Calculated properties

formula & system & theory & remark & simultaneous adsorption energy of both reactant molecules (below zero when bound) [eV] \\
\hline
OH/NH-terminated β-Si$_3$N$_4$(0001) (6.0 OH/nm², 6.0 NH/nm²) & etch step (*N)2Si(OH)2 + H2O(g) + H2O(g) → (*N)Si(OH)3 + *NH + H2O(g) (H2O breaking the Si-N back bond, with a second H2O as the proton's relay; once the site has reacted with 1 H2O; the site also has a dative bond to *NH2), cell area 1.50 nm² & HSE06-D3(BJ)//r²SCAN+rVV10 & not checked against measurements; the surface is metastable, as it has a lower form & -1.21 \\
α-quartz SiO$_2$(10$\bar{1}$0) at 7.6 vicinal silanol groups/nm² & etch step (*O)SiF3 + HF(g) + NH3(g) → *OH + NH3(g) + SiF4(g) (HF breaking the last Si-O back bond, with NH3 as the proton's relay; once the site has reacted with 2 HF), cell area 1.31 nm² & HSE06-D3(BJ)//r²SCAN+rVV10 with a CCSD(T) cluster correction & not checked against measurements; a proton is already shared or passed in the adsorbed state & -1.50 \\